First-principles data

DFT (LDA) gives vacancy-ordered double perovskite rubidium hexachlorotellurate (under biaxial strain of -1.2% in the (001) plane) a m$_{e}$* of 0.44 m_0. DFT-PBE predicts that MgPd$_{3}$ (Pm$\bar{3}$m, cubic) (fixed MgAg$_{3}$ cell) has an average nearest-neighbor distance ⟨d$_{NN}$⟩ of 2.942 angstrom and an average nearest-neighbor distance at the 12-coordinate Pd site of 2.942 angstrom. DFT-PBE gives HfIr$_{4}$Si$_{4}$Ti$_{2}$Zr (Pm, monoclinic) (shear strain of +4.5% between the [100] and [010] directions) a DOS near E$_{F}$ (about ±0.4 eV) of 0.601 states/eV per atom, a strain energy E$_{s}$ of 10.86 meV/atom and a shear stress of 5.036 GPa. MEAM (force field) predicts that CoFeNi (Imm2, orthorhombic) (-2% uniaxial strain parallel to [100]) has a mean atomic volume of 11.3 Å^3/atom.